First-principles data

## trigonal PdSeS (space group P3m1)
PET-OMat-S (machine-learned potential) results
remark: doubtful: it includes the strain energy of another functional's geometry
mixing enthalpy with respect to P-3m1 PdSe2 and P-3m1 PdS2: 8.218 meV per atom

## trigonal Pd4SeS7 (space group P3m1)
DFT (LDA) results
remark: doubtful: it includes the strain energy of another functional's geometry
mixing enthalpy with respect to P-3m1 PdSe2 and P-3m1 PdS2: 1.512 meV per atom